Calculated properties

Compound & Space group & System & Functional & Remark & Surface energy [J/m2] & measured \\
\hline
cubic vanadium (V) & #223 & (001) face, film 8.9 angstroms in thickness & HSE06 hybrid DFT & doubtful: it includes the strain energy of another functional's geometry & 2.95 & V (bcc, Im-3m): mean surface energy 2.5 J/m² \\
tetragonal BaNiGa₃ intermetallic & #107 & (100) face, film 11.0 angstroms in thickness & GAM & doubtful: it includes the strain energy of another functional's geometry & 0.60 & - \\
monoclinic gold copper fluoride (AuCuF₆) & #14 & (010) face, film 11.0 angstroms in thickness & DFT (PBEsol) & - & 0.51 & - \\
Mg3Sc3CuGe2 & P-62m & (10-10) surface, 18.1 Å film & r2SCAN meta-GGA & - & 1.31 & - \\
Ba3Au & Cmcm & (110) surface, 4.2 Å film & TM & doubtful: it includes the strain energy of another functional's geometry & 0.51 & - \\
orthorhombic BeSiN2 & Pna21 & (100) surface, 12.4 Å film & BEEF-vdW & doubtful: it includes the strain energy of another functional's geometry & 2.52 & - \\
tetragonal CdHg₄S₂Se₃ & #119 & (100) face, film 8.5 angstroms in thickness & r2SCAN meta-GGA & - & 0.22 & - \\
monoclinic strontium lead tin oxide (Sr₂PbSnO₆) & #14 & (010) face, film 8.8 angstroms in thickness & HISS & doubtful: it includes the strain energy of another functional's geometry & 1.19 & - \\